formula; symmetry; case; functional; conduction band minimum below the vacuum level [eV]
K₂NiCl₄; I4/mmm, no. 139; (100) facet, slab thickness = 11.8 Å; r2SCAN+rVV10; 4.87
LaSO; Cmce, no. 64; (110) facet, slab thickness = 10.7 Å; r2SCAN+D4; 1.60